First-principles data

With r²SCAN, we obtain for a Ga atom (bonded to 4 O; 3.23 Å from the defect) at an O vacancy holding two H (charge 0; as two H on metals; the missing O was bonded to 2 In, 1 Ga and 1 Zn; nearest metals In at 2.0 Å, Ga at 2.3 Å, In at 2.5 Å, Zn at 2.5 Å and Zn at 3.4 Å) in low-density amorphous structure of InGaZnO<sub>4</sub> at 4.75 grams per cubic centimetre (remark: not checked against measurements; a learned potential made the glass; with the core hole its sign may differ) an initial-state gallium 1s core-electron binding energy minus its mean value in the film without defects of -0.27 eV and a Ga 1s binding energy shift in the initial-state approximation, relative to the same atom without the defect of 0.17 eV.